DFT results

We ran r²SCAN with HSE06's shift on amorphous Al0.65Hf0.35O1.675 (remark: a learned potential made the glass) and found that its theoretical Tauc optical gap is 5.79 eV and its optical constant n at 633 nm is 1.850.